SG4 predicts that the (10$\bar{1}$0) facet of Mg$_{3}$Y$_{2}$Cu (P6$_{3}$/mmc) (d$_{slab}$ = 15.2 Å) has a work function φ of 3.26 eV. BEEF-vdW gives the (100) facet of In$_{5}$GaAs$_{2}$Sb$_{4}$ (C2) (d$_{slab}$ = 20.1 Å) a work function φ of 4.72 eV. LDA predicts that the (11-20) surface of Y2SiSe (R-3m) (6.1 Å film) has a work function φ of 3.42 eV. HISS+SOC gives the (100) facet of La$_{2}$ScGe$_{2}$ (P4/mbm) (d$_{slab}$ = 11.2 Å) (remark: doubtful: the smearing may have much effect on the result) a work function φ of 2.38 eV. LDA gives the (010) facet of CoNiAs (Pnma) (d$_{slab}$ = 7.0 Å) a work function φ of 4.67 eV. HSE12 gives the (101) facet of Sc$_{2}$BiO$_{2}$ (I4/mmm) (d$_{slab}$ = 3.5 Å) a work function φ of 3.84 eV. r2SCAN+SOC predicts that the (110) surface of RuPt3 (P4/mmm) (9.7 Å film) has a work function φ of 5.47 eV. mBEEF predicts that the (111) facet of Co$_{3}$Ni (Pm$\bar{3}$m) (d$_{slab}$ = 8.0 Å) has a work function φ of 4.87 eV. HSE06 predicts that the (110) facet of Zr$_{4}$MnRh$_{3}$ (P4/mmm) (d$_{slab}$ = 4.6 Å) has a work function φ of 3.65 eV. r2SCAN+rVV10 predicts that the (100) surface of Rb2NiSb2 (Cmcm) (11.0 Å film) has a work function φ of 3.02 eV. optB88-vdW gives the (10$\bar{1}$0) facet of Hf$_{3}$IrAl$_{3}$Si$_{2}$ (P$\bar{6}$2m) (d$_{slab}$ = 22.7 Å) a work function φ of 3.85 eV. HSE06 gives the (110) facet of alpha-Co$_{2}$Si (d$_{slab}$ = 8.8 Å) a work function φ of 4.53 eV. r2SCAN gives the (001) facet of NbNi$_{4}$ (Imma) (d$_{slab}$ = 6.1 Å) a work function φ of 4.75 eV. EV93 predicts that the (110) surface of LaIrAl2 (Cmcm) (7.8 Å film) has a work function φ of 3.81 eV. WC gives the (11$\bar{2}$0) facet of AuIn$_{2}$Sn$_{2}$Sb (R$\bar{3}$m) (d$_{slab}$ = 10.8 Å) a work function φ of 4.16 eV. HSE06 gives the (110) facet of Ba$_{2}$SrCa (F$\bar{4}$3m) (d$_{slab}$ = 13.3 Å) a work function φ of 2.50 eV. HSE12 gives the (110) facet of V$_{2}$WFe (Fm$\bar{3}$m) (d$_{slab}$ = 4.2 Å) a work function φ of 4.65 eV. r2SCAN gives the (110) facet of HfTiNbPd (P4mm) (d$_{slab}$ = 4.6 Å) a work function φ of 3.97 eV. HSE06 gives a (11-20) film of NiSnBi (around 8 Å in thickness, indices relative to the ordered structure's axes, outermost Sn exchanged for Sb) a work function φ of 4.34 eV. HSE06 gives the (100) facet of La$_{3}$Cu (Pnma) (d$_{slab}$ = 7.0 Å) a work function φ of 2.81 eV. vdW-DF-cx predicts that the (010) facet of TaWSi (Ima2) (d$_{slab}$ = 12.0 Å) has a work function φ of 3.68 eV. HSE12s gives a sheet of PdSnSe$_{3}$ (P2$_{1}$/m) (1L nanosheet) a work function φ of 5.29 eV. PBEsol gives the (001) surface of In2Se (Cmcm) (9.0 Å film) a work function φ of 4.00 eV. PBEsol gives the (11-20) facet of Mo1 P4 Ta2 W1 (P-6m2) (6.5 Å thick) a work function φ of 4.39 eV. HISS gives a (010) film of Fe2Zr3Si4 (about 8 Å thick (on the ordered crystal's own axes), with Co for the outermost Fe) (remark: doubtful) a work function φ of 4.32 eV. r2SCAN predicts that the (10$\bar{1}$0) facet of Y$_{6}$AlSb$_{2}$ (P$\bar{6}$2m) (d$_{slab}$ = 21.2 Å) has a work function φ of 3.10 eV. PBEsol gives the (001) facet of Eu$_{5}$Pd$_{2}$ (C2/c) (d$_{slab}$ = 7.6 Å) a work function φ of 2.90 eV. LDA predicts that the (110) facet of PdNiSb (F$\bar{4}$3m) (d$_{slab}$ = 6.2 Å) has a work function φ of 5.01 eV. r2SCAN gives a (100) film of MoFePtNi (thickness ~7 Å, Cr replacing the outermost Fe atoms) (remark: doubtful) a work function φ of 4.57 eV. PBEsol predicts that the (110) facet of YZn$_{2}$Ge$_{2}$ (Cmcm) (d$_{slab}$ = 7.8 Å) has a work function φ of 4.14 eV. MS-B86bl predicts that the (110) facet of Y$_{6}$AsN$_{2}$S$_{2}$ (C2/m) (d$_{slab}$ = 15.9 Å) has a work function φ of 2.64 eV. r2SCAN predicts that the (100) surface of Np2Ni2In (P4/mbm) (3.5 Å film) (remark: not the ground state) has a work function φ of 2.70 eV.